DFT-r2SCAN run on MgPd5Zn2 (I4/mmm), (100) surface, 4.1 Å film finished: calculated E_gap = 0.0 eV
DFT (LDA) run on GeP (P-3m1, #164), nanosheet, layer count 1 finished: CBM depth below vacuum = 4.7 eV
r2SCAN+SOC run on WGe2 (I4/mmm), Zn substituting for Ge, 1 in 18 finished: density of states within about 0.4 eV of the Fermi energy = 0.271 states/eV per atom
DFT-r2SCAN run on Cd4SnS4Se (11-20) surface (R3m, #160), 7.8 Å thick layer finished: surface energy σ = 0.5 J/m²